Calculated properties

Compound	Space group	Functional	Energy of formation [eV per atom]	experiment
YV<sub>3</sub>Co<sub>3</sub>Sn<sub>6</sub>	P6mm	DFT (r2SCAN)	-0.14	-
Ag2Cr2O7	P-1	DFT (r2SCAN)	-1.38	formation enthalpy = -1218 kJ/mol (298 K)
BeZnGe<sub>2</sub>Sb<sub>4</sub>	I-42m	HSEsol	-0.01	-
Ga<sub>4</sub>SiO<sub>8</sub>	C2/m	hybrid DFT (HSE06)	-2.12	-
YNb<sub>3</sub>O<sub>9</sub>	Pmc2<sub>1</sub>	DFT (r2SCAN)	-3.09	-
CuNpSe2	P21/c	DFT (r2SCAN)	-1.29	-
Ta<sub>2</sub>S	C2/m	DFT (r2SCAN)	-0.65	-
MnPd<sub>2</sub>	Pnma	DFT (r2SCAN)	-0.46	-
DyGe₂Pt₂	I4/mmm, No. 139	r2SCAN+rVV10	-0.87	-
Y<sub>4</sub>C<sub>7</sub>	P2<sub>1</sub>/c	DFT (r2SCAN)	-0.45	-
orthorhombic antiperovskite Ba<sub>3</sub>SiO	-	DFT (r2SCAN)	-1.40	-
GeNb<sub>2</sub>O<sub>6</sub>	C2/c	DFT (r2SCAN)	-2.54	-
Ca<sub>3</sub>Tm<sub>2</sub>Ge<sub>3</sub>O<sub>12</sub> garnet	-	DFT (r2SCAN)	-2.96	-
reidite (ZrSiO<sub>4</sub>)	I4<sub>1</sub>/a	DFT (r2SCAN)	-3.35	ZrSiO4 (phase not stated): formation enthalpy = -2033.4 kJ/mol (298 K)
Cd<sub>5</sub>SeS<sub>4</sub>	I-4	DFT (r2SCAN)	-0.80	-
Na<sub>4</sub>IrO<sub>5</sub>	I4	DFT (r2SCAN)	-1.40	-